Computed values

La₆MnTe₂ (space group P6̄2m, no. 189) by r²SCAN+rVV10 -> DOS(EF) (with SOC) 0.91 per eV per atom
ZrRhIr2 (space group P4/mmm) by r2SCAN -> DOS(EF) (with SOC) 0.67 per eV per atom, atomisation energy per atom including spin-orbit effects 6.69 eV atom⁻¹
NiTeS₂ (space group R3̄m, no. 166) by r2SCAN -> DOS(EF) (with SOC) 0.48 per eV per atom
FeCu₄Au₅ (space group P4/mmm, no. 123) by r2SCAN -> DOS(EF) (with SOC) 0.38 per eV per atom
La₃AuN (space group P4/mbm, no. 127) by r²SCAN+rVV10 -> DOS(EF) (with SOC) 0.73 per eV per atom
Bi7Ir3O18 (space group Cm) by r2SCAN -> DOS(EF) (with SOC) 0.22 per eV per atom
ScHf₂Cu₄Ge₄ (space group Immm, no. 71) by r2SCAN -> DOS(EF) (with SOC) 0.30 per eV per atom
YAuSb2 (space group P4/nmm) by r2SCAN -> DOS(EF) (with SOC) 0.29 per eV per atom